When Hg4SeTe3 (I-42m) (on the lattice of Cd4SeTe3) is calculated with DFT (PBEsol) (remark: without LO-TO splitting), the maximum zone-center phonon frequency (no LO-TO splitting) is 161 1/cm. We ran DFT (PBEsol) on Hf₅SnSe₁₂ (F222, No. 22) and found that its average distance between Hf and its 4 nearest neighbours is 2.649 Å.